* H-terminated Si$_{0.5}$Ge$_{0.5}$(100)-(2×1) (one H per dimer atom) after addition of 1.6 HCl per nm², recoil ejection of GeH2 from the surface, kick along the outward normal to the group GeH2 as a whole, which has 1 Ge-Ge and 1 Ge-Si bonds to the surface and whose Ge lies 1.82 Å below the highest atom, 1.22 nm² cell at 0 K, one trajectory after a recoil of 5.786 eV: r2SCAN molecular dynamics potential energy change at 13.99 fs 0.78 eV, potential energy change at 29.39 fs 2.09 eV, potential energy change at 49.17 fs 3.38 eV, potential energy change at 76.61 fs 4.17 eV, potential energy change at 117.66 fs 4.76 eV, potential energy change at 166.52 fs 4.53 eV
* wurtzite AlN with 33.3% Mg and 16.7% V on the cation sublattice, stress-free, one quasi-random Al24Mg16V8N48 cell, single domain: HSE06 (remark: not checked against measurements) piezoelectric tensor element e31 -0.45 C/m², piezoelectric tensor element e15 -0.13 C/m², e31,f piezoelectric coefficient of a substrate-clamped film -1.58 C/m²
* NbNiTe5 (Cmcm), r2SCAN structure, axes a < b < c: r2SCAN + SOC + Boltzmann transport with a constant mean free path (remark: not checked against measurements; without dispersion, so weakly bound layers or chains may lie too far apart) transverse orbital magnetoresistance Δρ/ρ at Bλ = 100 T nm (averaged over three axes) 2.6 %, transverse orbital magnetoresistance Δρ/ρ at Bλ = 1000 T nm (averaged over three axes) 88 %, longitudinal orbital magnetoresistance Δρ/ρ at Bℓ = 100 T nm, averaged over three axes 0.77 %, longitudinal orbital magnetoresistance Δρ/ρ at Bℓ = 1000 T nm, averaged over three axes 10 %
* freestanding (111)-oriented cubic Fm-3m ZrO$_{2}$ thin film with a thickness of 5 cation layers, with 4 H2O taken up on each face per 45 Å² cell: r2SCAN+rVV10 (remark: not checked against measurements; the film left that phase as it relaxed, and what it became depends on the search; sensitive to the arrangement of H; the k-mesh can miss a band edge) mean ionization potential (IP) of the top and bottom surfaces 6.01 eV, average electron affinity (EA) of the top and bottom surfaces 1.25 eV, calculated bandgap energy (counting any surface states) 4.76 eV
* a-WO$_{3}$ with 4.1 OH/nm² (W native oxide model), reaction HfCpCl3 → Hf(C5H5)Cl2* + Cl* (HfCpCl3 = trichloro(cyclopentadienyl)hafnium), 1.46 nm² cell: HSE06-D3(BJ)//r2SCAN+rVV10 (remark: r2SCAN+rVV10 missed its lab check on barriers; one patch of a glass that a learned potential made) activation barrier from the adsorbed state 1.30 eV, ΔE‡ relative to the separated reactants -0.04 eV
* gas-phase dissociative ionization e⁻ + TiCl3(acac) → TiCl3⁺ + acac + 2 e⁻, acac: acetylacetonato: PBE0-D3(BJ)//ωB97X-D3(BJ) (remark: not checked against measurements) 0 K thermochemical threshold energy 12.72 eV
* the reaction SiH3* → SiH2* + H* on Si-terminated C49-TiSi2(021) (axes a < c < b): RPBE//rev-vdW-DF2 E$_{a}$ from the adsorbed reactant 0.59 eV
* isolated neutral Rh–La atom pair, lowest electronic state found, relative to the separate atoms: scalar-relativistic CCSD(T) (remark: not checked against measurements) interaction energy at a separation of 1.3 Å 55.29 eV, interaction energy at a separation of 1.4 Å 31.42 eV